LDA predicts that monoclinic Sr₃Ga₂GeSi (C2) has a density of states within about 0.4 eV of the Fermi level of 0.314 states/eV per atom.
OFR2 gives a neutral vacant C site in hexagonal Sc₄SnC₂Se (P6̄m2) (32-atom supercell) a density of states within about 0.4 eV of the Fermi level of 0.354 states/eV per atom.
HSE06 predicts that orthorhombic MgCuSnS₄ (Imma) has a density of states within about 0.4 eV of the Fermi level of 0.561 states/eV per atom.
vdW-DF3-opt1 gives cubic ZrNi₄Cu (F4̄3m) a density of states within about 0.4 eV of the Fermi level of 0.695 states/eV per atom.
HSE06 gives Se substituting for S (3-fold site) in rhombohedral LaCr₆S₈ (R3̄) (site fraction 1/16) a density of states within about 0.4 eV of the Fermi level of 0.270 states/eV per atom.
r²SCAN predicts that orthorhombic Ca₂PdAu₃Ga₄ (C222) has a density of states within about 0.4 eV of the Fermi level of 0.392 states/eV per atom.
r²SCAN+SOC predicts that a neutral vacant Zn site in triclinic Sr₂ZnGeN (P1̄) (30-atom supercell) has a density of states within about 0.4 eV of the Fermi level of 0.178 states/eV per atom.
LDA predicts that orthorhombic Y₃MoC₃ (Cmcm) has a density of states within about 0.4 eV of the Fermi level of 0.418 states/eV per atom.
TASK predicts that a neutral Y-on-Ga antisite in YAu2Ga2 (I4/mmm) (25-atom cell) has a density of states within about 0.4 eV of the Fermi level of 0.376 states/eV per atom.
PBEsol predicts that a neutral vacant Ca site in rhombohedral Ca₃LaY₃Te₈ (R3̄m) (30-atom supercell) has a density of states within about 0.4 eV of the Fermi level of 0.253 states/eV per atom.
r²SCAN gives Co substituting for Cr (site 2 of 2) in trigonal TiCrN₂ (P3̄m1) (site fraction 1/12) (remark: not the ground state) a density of states within about 0.4 eV of the Fermi level of 0.325 states/eV per atom, a spin polarisation near the Fermi level of -5.48 %, a net spin moment of the cell of 32.42 μB and a largest spin moment on one atom of 2.616 μB.
PBEsol gives Co substituting for Au in hexagonal NbAu₂ (P6/mmm) (site fraction 1/18) a density of states within about 0.4 eV of the Fermi level of 0.381 states/eV per atom.